RhTeBr (P2_1/m, No. 11) by r²SCAN+D3(BJ) → conduction-band effective mass 0.35 mₑ
Al3InO6 (Cm, No. 8) by mBJ → conduction-band effective mass 0.41 mₑ
PbMn2Br6 (C2/m), sheet, 2 layers by r²SCAN+D3(BJ) → conduction-band effective mass 1.40 mₑ
SnTi2Hf2S10 (C2/m, No. 12), two-dimensional (2D) nanosheet, 1 monolayer by HSE06+D3(BJ) → conduction-band effective mass 0.47 mₑ